low-density a-InGaZnO4 (ρ = 5.24 g/cm³), Zn atom (bonded to 3 O; to 4 O without the defect; 2.99 Å from the defect) at interstitial H (charge -1; as a hydroxyl; nearest metals Ga at 2.4 Å, Zn at 2.5 Å, Ga at 2.6 Å, Zn at 2.6 Å and Zn at 3.0 Å) | r²SCAN (remark: not checked against measurements; a learned potential made the glass; metals trap two of the electrons, and in HSE06 such forms are almost never as stable as charge +1; includes a lasting rearrangement of the glass; without the cell's charged background, about 0.2 eV higher per unit of positive charge; with the core hole its sign may differ) | initial-state chemical shift of the Zn 1s binding energy from its mean in the defect-free film: 0.60 eV | Zn 1s binding energy shift without final-state effects, relative to the same atom in the absence of the defect: 0.73 eV